Calculated properties

Crystal, Symmetry, Case, Functional, Remark, Result
CdZnBe₂Te₄, "Pc, No. 7", -, DFT (PBEsol), without LO-TO splitting, highest zone-center phonon frequency 467 cm⁻¹
Zn₂BeMgSe₄, "P3m1, No. 156", -, HSE06+BSE, -, refractive index at 589 nm with excitons 2.616
MgPd₂Pt₂, "Immm, No. 71", -, DFT (r2SCAN), -, volume 15 Å³ per atom
YAlN2, P3m1, -0.5% biaxial strain in the (10-10) plane, hybrid DFT (HSE06), -, theoretical band gap 2.9 eV
Hg₄CdSeTe₄, "R3m, No. 160", -, SOGGA11, doubtful: the gap is so narrow that the bands may be crossed or inverted, theoretical smallest direct gap 0.069 eV
LiLuO₂, "P6₃/mmc, No. 194", -, optB88-vdW+U, -, theoretical smallest direct gap 2.895 eV
ZnHgCd₂Te₄, "P3m1, No. 156", -, r²SCAN+D3(BJ), doubtful: it includes the strain energy of another functional's geometry, formation energy -0.4 eV per atom
InCa₂PN₄, "Pmn2₁, No. 31", -, DFT (PBEsol), -, volume 14 Å³ per atom
InRu₂Nb, "Fm3̄m, No. 225", -, DFT (PBEsol), -, density of states within about 0.4 eV of the Fermi level 0.226 states/eV per atom; highest zone-centre vibration of the computed cell 229.6 cm⁻¹
GaCd₂LiSe₄, "I4̄, No. 82", -, DFT (r2SCAN), -, static dielectric constant 9
Zn₄SSe₂Te, "Pmm2, No. 25", -, DFT (PBEsol), -, theoretical smallest direct gap 1.025 eV
AlCa₃O, "Pm3̄m, No. 221", -, PBEsol+D3(BJ), -, volume 21 Å³ per atom
tetragonal SiS2, I-42d, -0.8% biaxial strain in the (100) plane, sX-LDA, -, theoretical smallest direct gap 3.800 eV
InGaMgO4, R3m, -, DFT (PBEsol), -, theoretical smallest direct gap 2.244 eV
MgHg2TeSSe, P21, -, DFT (PBEsol), -, volume 28 Å³ per atom
NiTaP, "P6₃/mmc, No. 194", -, DFT (PBEsol), -, "elastic constant C33 310.1 GPa; elastic constant C44 119.8 GPa; Drude plasma energy (mean over directions) 2.395 eV; Drude plasma energy (in the basal plane) 2.448 eV; Drude plasma energy (along c) 2.285 eV; resistivity times mean free path, ρλ (mean over directions) 24.37 10⁻¹⁶ Ω m²"